First-principles data

TiGeO₄ in #14
functional: r²SCAN + spin-orbit coupling
S (undoped, τ ∝ 1/DOS, 900 K): 141 μV K⁻¹

K8I3Cl4 in C2/m
functional: r²SCAN+rVV10
nearest-neighbour K–Cl distance: 3.17 Å
nearest-neighbour K–I distance: 3.32 Å

Ni₃Ir₂ in #166
functional: r²SCAN
width of the hyperbolic region: 0.00 eV

Ra2YOsO6 in Fm-3m, 189Os Mössbauer spectrum
functional: r²SCAN
Os Mössbauer quadrupole coupling constant e²qQ: 0.01 mm/s
Os-site Vzz: 0.014 ×10²¹ V/m²
EFG asymmetry parameter η at the Os site: 0.00

Pd₃Au₂Al₄ in #12, Au-197 Moessbauer spectrometry
functional: r²SCAN
Au quadrupole splitting: -0.21 mm/s
Au-site Vzz: -1.96 ×10²¹ V/m²
EFG asymmetry parameter η at the Au site: 0.20

hexagonal RbZnF₃ in #194
functional: r²SCAN
valence-band Fröhlich constant: 15.0

BiCuW₂O₈ in #2, Nb_W center, at the allowed chemical potentials that minimize its formation energy
functional: r²SCAN with HSE06 band edges
remark: further charges may be stable
energy of defect formation with the Fermi level at the gap centre: -0.37 eV

Li₈Nb₂O₉ in #2, V_O center, atomic position 2i: 0.42, 0.36, 0.06
functional: r²SCAN with HSE06 band edges
remark: further charges may be stable
(2+/+) CTL below the CBM: 1.08 eV
donor ionization energy (+/0): 0.54 eV

CsRu(PO₄)₂ in #147
functional: r²SCAN + spin-orbit coupling
orbital moment of Ru with magnetisation in the [0.06 −0.23 1] direction: -0.014 μ_B
orbital moment of Ru with magnetisation in the [1 0.01 −0.05] direction: -0.016 μ_B

Ga₂AlSb₃ in #119, V_Sb center, 2c (0, 0.5, 0.25)
functional: HSE
remark: further charges may be stable
(+/−) CTL above the VBM: 0.47 eV
(+/−) CTL below the CBM: 0.71 eV

LaSbO4 in P21/c, W on Sb's site, in the growth that favours it most
functional: r²SCAN with HSE06 band edges
remark: further charges may be stable
formation energy in the +1 charge state with the Fermi level at the valence band maximum: -2.77 eV
formation energy in the 0 charge state with the Fermi level at the valence band maximum: 1.24 eV
formation energy in the -1 charge state with the Fermi level at the valence band maximum: 5.15 eV

CaIrZn₃ in #129
functional: r²SCAN
Ir NQCC (absolute value): 257 MHz
highest nuclear quadrupole resonance frequency of iridium: 129 MHz